- substitution of H2O in [InBr(H2O)5]²⁺ by Br⁻ to give [InBr2(H2O)4]⁺ in water: PBE0-D3(BJ)/SMD//B3LYP-D4 with 12 explicit outer waters (remark: the same calculation in ωB97M-V/SMD missed its lab check; the method's mean absolute error on like measurements is 3.3 log units) decadic logarithm of the complexation constant at 25 °C 2.5
- aqueous-phase complex formation step [NiI(H2O)5]⁺ + I⁻ ⇄ [NiI2(H2O)4] + H2O: LC-ωPBE-D3(BJ)/SMD//B3LYP-D4 with no outer waters (remark: the same calculation in ωB97M-V/SMD missed its lab check; the method's mean absolute error on like measurements is 10.4 log units) decadic logarithm of the complexation constant at 25 °C 2.0
- the aqueous equilibrium [Ru(C2H4NO2)2(H2O)2]⁺ + C2H4NO2⁻ ⇌ [Ru(C2H4NO2)3] + 2 H2O, ligand, in any protonation state: glycinate: ωB97M-V/SMD//B3LYP-D4 with 12 explicit outer waters (remark: this method missed its lab check; the method's mean absolute error on like measurements is 2.5 log units) decadic logarithm of the complexation constant at 25 °C 9.2, standard Gibbs energy of reaction (Δ_rG°) at 25 °C -52.8 kJ/mol
- aqueous-phase conversion of [Ga(H2O)6]³⁺ to [Ga(C8H4O4)(H2O)4]⁺ by uptake of C8H4O4²⁻ and loss of 2 H2O, ligand, in any protonation state: phthalate: r2SCAN-D4/SMD//B3LYP-D4 with 12 explicit outer waters (remark: the same calculation in ωB97M-V/SMD missed its lab check; the method's mean absolute error on like measurements is 2.9 log units) decadic logarithm of the complexation constant at 25 °C 3.1
- C3H4N2 binding to [Rh(H2O)6]³⁺ in water (giving [Rh(C3H4N2)(H2O)5]³⁺ + H2O), ligand, in any protonation state: pyrazole: ωB97M-V/C-PCM//B3LYP-D4 with no outer waters (remark: the same calculation in ωB97M-V/SMD missed its lab check) decadic logarithm of the complexation constant at 25 °C 11.9
- [Pd(C2H3O2)(H2O)3]⁺(aq) + C2H3O2⁻(aq) ⇌ [Pd(C2H3O2)2(H2O)2](aq) + H2O, ligand, in any protonation state: acetate: ωB97M-V/SMD//B3LYP-D4 with 12 explicit outer waters (remark: this method missed its lab check; the method's mean absolute error on like measurements is 2.5 log units) decadic logarithm of the complexation constant at 25 °C 0.8, standard Gibbs energy of reaction (Δ_rG°) at 25 °C -4.5 kJ/mol
- the aqueous equilibrium [Ni(C5H7O2)(H2O)4]⁺ + C5H7O2⁻ ⇌ [Ni(C5H7O2)2(H2O)2] + 2 H2O, ligand, in any protonation state: acetylacetonate: ωB97M-V/SMD//B3LYP-D4 with no outer waters (remark: this method missed its lab check; the method's mean absolute error on like measurements is 9.3 log units) decadic logarithm of the complexation constant at 25 °C 12.0, standard Gibbs energy of reaction (Δ_rG°) at 25 °C -68.4 kJ/mol
- SO4²⁻ binding to [V(H2O)6]³⁺ in water to give [V(SO4)(H2O)5]⁺ with release of H2O, ligand, in any protonation state: sulfate: ωB97M-V/C-PCM//B3LYP-D4 with no outer waters (remark: the same calculation in ωB97M-V/SMD missed its lab check) decadic logarithm of the complexation constant at 25 °C 30.3